Calculated properties

With r²SCAN, we obtain for TlSc5S8 in C2/m an energy offset between the first and second valence bands of 0.00 eV. With r²SCAN, we obtain for orthorhombic Ba4CuZn2Si20 in Ama2, no. 40 a 3p-projected electron count per Si site in the occupied bands of 3.1 and a barycentre of the filled part of the Si 3p band referenced to the Fermi energy of -4.00 eV. With r²SCAN, we obtain for orthorhombic RuIr3Cu2B3 in Amm2, no. 38 a C11 of 514 GPa, a C12 of 165 GPa, a C13 of 188 GPa, a C22 of 485 GPa, a C23 of 189 GPa and a C33 of 325 GPa. Calculations on orthorhombic CsKS in Pnma, no. 62 with r²SCAN + spin-orbit coupling yield a r2SCAN band gap with spin-orbit coupling of 3.17 eV. Calculations on C11H16Cl2N2OPdS in P-1 with r²SCAN+rVV10 shifted to the HSE06 gap yield an index of refraction at 9° to the b-axis for a wavelength of 589 nm of 1.75, an index of refraction at 589 nm along a principal axis tilted 50° from a of 1.94 and a n (λ = 589 nm, E at 25° to c) of 1.96. With r²SCAN, we obtain for orthorhombic Sc4Ga3Ge in Pmm2, no. 25 (remark: metallic, and in good metals electrons carry most of the heat) a B/G ratio of 1.54, a longitudinal wave speed cL of 5.78 km s⁻¹, a speed of sound (transverse waves) of 3.40 km s⁻¹, a mean sound speed of 3.77 km s⁻¹, a ΘD of 416 K and a minimum lattice contribution to the thermal conductivity of 0.96 W/(m K). Calculations on La2Ga2Si in Cmcm with r²SCAN yield a principal component of the electric field gradient at the silicon site of -2.20 ×10²¹ V/m² and an EFG asymmetry parameter η at the Si site of 0.82. Calculations on orthorhombic KY2AgS4 in Cmcm, no. 63 with r²SCAN yield a calculated band gap of 1.7 eV. Calculations on PrGaO3 in Pnma with HSE (remark: 4f levels left out) yield a calculated band gap of 5.5 eV. Calculations on PdPt12Cu3 in P4/mmm with r²SCAN yield a mean Bader charge on palladium atoms of 0.18 e, a mean Bader charge on platinum atoms of -0.14 e and a mean Bader charge on copper atoms of 0.51 e. With r²SCAN+U shifted to the HSE06 gap, we obtain for V3O4F2 in Pmn21 a calculated blueshift of the absorption onset from the bandgap of 0.42 eV, a direct-transition absorption onset at α = 10 × 10⁴ cm⁻¹ of 1.72 eV, an α_dir(589 nm) of 34 per μm and a theoretical maximum power conversion efficiency of a 0.5 μm thick solar cell from direct absorption of 20.1 %. With HSE, we obtain for trigonal BaTiO3 (barium titanate) in P-3m1, no. 164 a calculated band gap of 3.2 eV. Experimentally, BaTiO3 (P4mm) has a band gap of 3.3 eV. Calculations on orthorhombic VCrFe14 in Cmmm, no. 65 with r²SCAN yield a formation energy per atom of 0.0 eV atom⁻¹. Calculations on tetragonal ScHf2Al9 in P4/mmm, no. 123 with r²SCAN yield a wavelength of the reflectance dip of 620 nm and a reflectivity at the dip of 47 %. With r²SCAN+rVV10, we obtain for monoclinic C2H8AuClN4S2 in C2/c, no. 15 a calculated band gap of 3.3 eV. Calculations on cubic TiMoFe4 in F-43m, no. 216 with r²SCAN yield a g(EF) of 1.00 per eV per atom.